Calculated properties

At the DFT (r2SCAN) level, KZr₂AsTe₂ [P6₃/mmc, No. 194] shows a formation energy from the elements of -1.25 eV per atom. At the DFT (r2SCAN) level, L12 Fe₃Ni shows a formation energy from the elements of 0.02 eV per atom. At the r2SCAN+U level, Na3NiF6 [P21/c] shows a formation energy from the elements of -2.60 eV per atom. At the DFT (r2SCAN) level, UFe₂P₂ [I4/mmm, No. 139] shows a formation energy from the elements of -0.75 eV per atom. Experiment gives BeCO3 (phase not stated) a formation enthalpy of -245 kcal/mol (298.15 K). According to DFT (r2SCAN), BeCO₃ [I-4, No. 82] has a formation energy from the elements of -2.02 eV per atom. At the DFT (r2SCAN) level, VO(OH)2 [C2/c] shows a formation energy from the elements of -1.83 eV per atom. When BaF2 (Fm-3m) is measured, the formation enthalpy is -1208 kJ/mol, or -4.173 eV/atom (298 K). At the PBE0 level, cotunnite-type BaF₂ shows a formation energy from the elements of -4.03 eV per atom. According to DFT (r2SCAN), Sc₂Zr₁₃Al₅ [I4/mmm, No. 139] has a formation energy from the elements of -0.29 eV per atom.